DFT results

When AlHCl₂ adsorbed on the Al-terminated Al₃Ti(110) surface is calculated with rev-vdW-DF2, the adsorption-induced change in zero-point energy is 0.03 eV, the net atoms-in-molecules (AIM) charge of the adsorbate is -1.28 e, the work function change upon adsorption at one adsorbate per 1.4 nm² is 0.31 eV and the highest harmonic wavenumber of the adsorbate is 1290 cm^-1. When the surface reaction cyclo[CCCH₂CH₂CCHCH₂CH](ads) → cyclo[CCCH₂CHCCHCH₂CH](ads) + H(ads) on Ir(111) is calculated with RPBE//rev-vdW-DF2 (remark: not checked against measurements), the energy of reaction with all species adsorbed separately is 0.18 eV. We ran PBEsol (partly with r2SCAN force constants) + T-matrix and Boltzmann transport on W on C's site in 4H-SiC (space group P63mc) (4H polytype, hexagonal (h) C site, neutral, W relaxed off the site, like an interstitial beside a vacancy, 1e20 defects/cm³, averaged over directions) (remark: the same calculation in r2SCAN missed its lab check; from a small supercell, whose images affect the defect strongly) and found that its lattice thermal conductivity at room temperature with a boundary scattering length of 20 nm is 19.9 W/m·K, its lattice thermal conductivity at room temperature with a boundary scattering length of 100 nm is 34.5 W/m·K and its lattice thermal conductivity at room temperature with a boundary scattering length of 1000 nm is 48.5 W/m·K. We ran rev-vdW-DF2 on the band of the bend of OH bonded to Ga and In (the 2nd highest in wavenumber of 3 such; one mode per cell) on amorphous InGaZnO₄ slab bearing 6.9 OH per square nanometer of surface (slab model with a cell area of 1.2 nm²) (remark: not checked against measurements; one small patch, and a learned potential made the glass) and found that its infrared intensity per cell for polarization perpendicular to the surface is 8.6 km/mol. We ran harmonic transition-state theory on optB88-vdW//rev-vdW-DF2 on the decomposition of surface-bound CH₃CH(CH₂)NCHCNC(CH₂)CH₂ to surface-bound CH₃CH(CH)NCHCNC(CH₂)CH₂ and hydrogen adatom on Ni(111) (remark: the same calculation in rev-vdW-DF2 missed its lab check on barriers) and found that its log10(kf/s⁻¹) at 200 °C is 9.0, its log10(kf/s⁻¹) at 300 °C is 9.8, its log10(kf/s⁻¹) at 400 °C is 10.4 and its base-10 logarithm of the per-site reverse rate constant in s⁻¹ at 300 °C and unit coverages is 7.8. When a surface Ti atom (bonded to 7 O; 1.4 Å below the adsorbate-free surface's top heavy atom) beside reacted F2 (split into 2 × F (on Ti)) on bare anatase TiO2(101) (coverage 0.86 per nm²) is calculated with PBEsol ΔSCF on r2SCAN+rVV10 geometries (remark: its lab check passed, but had no case like this; other products may be lower; less sure for a transition metal in a compound), the Ti 2p3/2 CLS relative to the substrate component is 0.14 eV. We ran RPBE + transition-state theory with a kT/h prefactor on a regular Si-Ge bond near the interface of SiO2 on Ge(001) (0.2 Å into the amorphous SiO2 from interface 2, total charge 0, reaction: Si-Ge + H2 → Si-H + H-Ge) (remark: one path at one site in one model; not checked against measurements) and found that its log10 of the backward rate constant in s⁻¹, including ZPE correction, at 125 °C is 0.8 and its log10 of the backward rate constant in s⁻¹, including ZPE correction, at 400 °C is 6.0. We ran rev-vdW-DF2 on an ordered monolayer of the sulfonic acid C18H38O3S (R-SO3H → RSO3* + H*, R = octadecyl, H* on a surface anion) on clean (1̄11) surface of monoclinic HfO₂ (grafting density 2.29 molecules/nm², 1 per simulation cell) and found that its number of tail bonds in the gauche conformation is 0 per cell, its number of adsorbate–surface bonds averaged over the molecules is 2 per molecule and its average O(molecule)–Hf(surface) bond distance is 2.21 Å. We ran r2SCAN+rVV10//rev-vdW-DF2 on the decomposition of surface-bound H₂ to 2 surface-bound hydrogen atoms on Rh(111) already carrying 11.9 O per nm² (periodic surface cell of 1.01 square nanometres) (remark: not checked against measurements; the slab's lower magnetic state isn't used) and found that its energy of reaction with all species adsorbed separately is -0.19 eV. We ran r2SCAN+rVV10 on GaMe3 adsorbed on β-Si3N4(0001) with 6.0 OH and 6.0 NH per nm² (0.67 intact molecules per nm²) (remark: the surface is metastable, as it has a lower form) and found that its net QTAIM charge of the adsorbate is -0.01 e and its VL shift upon adsorption is -0.10 eV. When the gas-phase reaction Mg(nPr)2 → Mg(nPr) + nPr is calculated with PBE0-D3(BJ) (remark: not checked against measurements), the DH_298 (bond dissociation enthalpy) is 220.2 kJ mol⁻¹ and the reaction entropy ΔSr (298 K, 1 bar) is 187 J/(mol K). We ran HSE06-D3(BJ)//r2SCAN+rVV10 on the reaction Al(HCOO)* + HCOOH(g) → Al(HCOO)2* + H* (on O) at a top Al atom (originally bonded to 3 O) on Al₂O₃(0001) (α phase, bare surface) (in-plane supercell area: 1.37 nm2) (remark: not checked against measurements) and found that its ΔE_rxn for the ligand-uptake step is -3.38 eV. When the gas-phase dissociation ZrCl3(OAc) → ZrCl3 + OAc is calculated with r2SCAN-D4//ωB97X-D3(BJ) (remark: not checked against measurements), the bond strength (BDE, 0 K) is 5.01 eV. We ran DD-RSH-CAM on an yttrium-for-hafnium substitution (Y_Hf) in zircon-type HfO₄Si (remark: a lower state may be missing; a further charge may be stable; this method missed its lab check) and found that its lowest stable defect charge state is -1 e. We ran HSE06 + Boltzmann transport with a constant relaxation time on CuSe2 (space group Pa-3) (r2SCAN structure) (remark: the same calculation in r2SCAN missed its lab check on Hall coefficients for a constant mean free path) and found that its ordinary RH at 295 K (low-field limit, negative if electron-like) is 3.40 ×10⁻¹⁰ m³/C. We ran r2SCAN meta-GGA on Ar migration by the interstitial mechanism in NiAl (space group Pm-3m) (at the highest saddle for diffusion in three dimensions, Ar next to 2 Ni and 3 Al, host Al displaced off the lattice sites) and found that its energy ħω of the lower of the two Ar modes transverse to the diffusion path (frozen lattice) is 38 meV and its higher vibrational energy ħω of Ar perpendicular to the migration path (host atoms fixed) is 41 meV. When electron-impact ion-pair formation from gas-phase CrO₃ giving CrO₂⁺ and O⁻ is calculated with CCSD(T)//ωB97X-D3(BJ) (remark: not checked against measurements; some of this molecule's thresholds have a large triples correction), the thermochemical threshold at 0 K is 12.87 eV. We ran r2SCAN meta-GGA on a Zn atom (bonded to 5 O; 3.76 Å from the defect) at interstitial H (charge -1; as H on metal; nearest metals Ga at 1.6 Å, Zn at 2.4 Å, Ga at 3.0 Å, Ga at 3.2 Å and Zn at 3.3 Å) in amorphous GaZnO_x (Ga/Zn = 1/1) (remark: such values missed their lab check; a learned potential made the glass; usually not the lowest form at this charge) and found that its ⁶⁷Zn quadrupolar coupling constant C_Q is 25.5 MHz and its ηQ is 0.51. When Sn on Si's site next to interstitial C in diamond cubic Si (space group Fd-3m) (charge +1, spin 1/2, about Cs symmetry, nucleus: Si with 4 Si at 2.33 to 2.36 Å, 3.39 Å from the atom with the most spin, mean of 2 alike) is calculated with DD-PBE0 on HSE06 geometries (remark: sensitive to the k-mesh; the isotropic part lacks core polarization), the Fermi-contact hyperfine coupling a for silicon-29 is -20.1 MHz and the axial spin-dipolar term b of the ²⁹Si A-tensor (A∥ = a_iso + 2b) is -5.38 MHz. When the decomposition of surface-bound Al(CH₃)₂Br to surface-bound Al(CH₃)₂ and bromine adatom on W(110) is calculated with harmonic transition-state theory on r2SCAN+rVV10//rev-vdW-DF2 (remark: the same calculation in rev-vdW-DF2 missed its lab check on barriers; no saddle was found on the path; a reactant or product has no intact minimum), the base-10 logarithm of the per-site reverse rate constant in s⁻¹ at 300 °C and unit coverages is 11.1. We ran r2SCAN+rVV10 on vacancy-compensated Er-doped Pca2₁ Hf₀.₅Zr₀.₅O₂, Er on 6.25% of cation sites and vacancies on 1.56% of O sites (stress-free, one Hf₁₅Zr₁₅Er₂O₆₃ SQS, homogeneous ferroelectric reversal along the tetragonal-mediated path) (remark: this method missed its lab check; real films switch at far lower fields) and found that its intrinsic coercive field for forward switching, from the steepest slope of the energy path is 10.7 MV/cm and its intrinsic coercive field for backward switching, from the steepest slope of the energy path is 8.9 MV/cm. When hydrogen interstitial migration in cubic AlIr (space group Pm3̄m) is calculated with r2SCAN+rVV10 on rescaled r2SCAN geometries (remark: not checked against measurements; the real crystal is probably full of vacancies, unlike this ideal one), the migration energy for three-dimensional diffusion excluding zero-point energy is 0.62 eV and the activation energy for three-dimensional migration including r2SCAN zero-point energy is 0.63 eV. We ran rev-vdW-DF2 on the reaction AlH2(hfac)* → AlH(hfac)* + H* on Al-terminated θ-CuAl2(001) (hfac: hexafluoroacetylacetonate) (remark: this method puts whole depositions too far uphill) and found that its energy of reaction with all species adsorbed separately is 0.00 eV. When monolayer ZrSe2 on a polar monolayer of α-In2Se3-type In2S3 (1×1 on 1×1 cells, the polar layer strained to fit, the polar layer's dipole towards ZrSe2, which lies on its fourfold side) is calculated with rev-vdW-DF2 with spin-orbit coupling (remark: not checked against measurements), the valence band offset (ZrSe₂ VBM minus polar-layer VBM) is -0.080 eV, the energy of the highest ZrSe₂ valence state with respect to the vacuum underneath the polar layer is -7.056 eV and the E_CBM(ZrSe₂) − E_vac(below the polar layer) is -6.811 eV. We ran r2SCAN meta-GGA on an In atom (neighbours O at 2.06, 2.14 and 2.17 Å; H at 1.78 and 2.20 Å; nearest metal In at 3.35 Å; 1.78 Å from the defect) at an O vacancy holding two H (charge 0; as two H on metals; the missing O was bonded to 4 In; nearest metals In at 2.0 Å, In at 2.1 Å, In at 2.9 Å, In at 3.2 Å and In at 3.6 Å) in amorphous In₂O₃ (remark: such values missed their lab check, which had only other elements; a learned potential made the glass; the structure isn't a minimum in HSE06) and found that its C_Q (e²qQ/h) of ¹¹⁵In is 209 MHz and its ηQ is 0.68. When NH2 adsorbed on Mo(110) precovered with 2.3 (Cp) per nm² (1.75 nm² cell) is calculated with optB88-vdW//rev-vdW-DF2 (remark: the same calculation in rev-vdW-DF2 missed its lab check on clean surfaces), the formation energy ΔEf with respect to gaseous NH₃ and H₂ is -1.15 eV. We ran r2SCAN+rVV10 on wurtzite Ga₀.₇₅Sc₀.₂₅N alloyed with In at 16.7% of the cation sites (zero stress, one Ga₂₈Sc₁₂In₈N₄₈ special quasirandom structure (SQS)) and found that its Ga effective coordination number is 4.0, its average bond length lav of Ga is 1.962 Å, its In effective coordination number is 4.0, its average bond length lav of In is 2.132 Å, its Sc effective coordination number is 4.0 and its average bond length lav of Sc is 2.084 Å. When the *Al(N(CH₃)₂)2 + *ScBr₃ → *Al(N(CH₃)₂)2Br + *ScBr₂ step over the Al–Sc-terminated Al₃Sc (111) facet is calculated with harmonic transition-state theory on optB88-vdW//rev-vdW-DF2 (remark: the same calculation in rev-vdW-DF2 missed its lab check on barriers), the 200 °C forward rate constant per site at unit coverages, log10(k/s⁻¹) is 3.6, the 300 °C forward rate constant per site at unit coverages, log10(k/s⁻¹) is 5.0 and the 400 °C forward rate constant per site at unit coverages, log10(k/s⁻¹) is 6.0. When a nitrogen–vacancy defect pair (N_O–Va_O) in monoclinic Ga₂O₃ (charge 0, spin 1/2, on the O site with 3 Ga at a mean 1.91 Å and the O site with 4 Ga at a mean 2.01 Å, about Cs symmetry, nucleus: O with 3 Ga at 1.84 to 1.95 Å, 3.25 Å from the atom with the most spin, mean of 2 alike) is calculated with r2SCAN on HSE06 geometries (remark: this charge is never the stable one; in a test radical the isotropic part was over 25% off the all-electron value), the ¹⁷O isotropic hyperfine coupling constant is -15.0 MHz and the ¹⁷O dipolar hyperfine coupling T (A∥ = a_iso + 2T) is -2.18 MHz. We ran r2SCAN+rVV10 on the reaction HfCl4 → HfCl3* + Cl* at a full inhibitor layer of acetylacetone (enol) (bound by Hacac → C5H7O2* + ½ H2; 2.5 per nm²), less one molecule per cell, on clean Ru(0001) surface (1.57 nm² periodic slab model) (remark: not checked against measurements) and found that its transition-state energy relative to the separated reactants is -1.91 eV, its ETS(inhibited) − ETS(uninhibited), each at its best site is 0.91 eV and its reaction energy to the adsorbed products, relative to the separated reactants is -2.49 eV. When the prereaction complex for the ligand exchange Pt(CH₂CHCH₂)₂(g) + Al(CH₃)₃(g) → Pt(CH₂CHCH₂)(CH₃)(g) + Al(CH₂CHCH₂)(CH₃)₂(g) (singlet state) is calculated with ωB97X-D3(BJ), the ΔS(298 K, 1 bar) relative to separated reactants is -183.9 J/(mol K), the platinum–aluminum interatomic distance for the additional bond joining the reactants is 2.69 Å, the Pt-Al MBO (additional reactant–reactant bond) is 0.33 and the total Hirshfeld charge of the reactant 1 fragment is 0.30 e. When the reaction SiIN(CH3)2* → N(CH3)2* + SiI* on Si-terminated C54-TiSi2(111) is calculated with harmonic transition-state theory on rev-vdW-DF2 (remark: this method missed its lab check on barriers; a lower minimum than the products' lies just after the saddle), the base-10 logarithm of the per-site reverse rate constant in s⁻¹ at 300 °C and unit coverages is 9.3.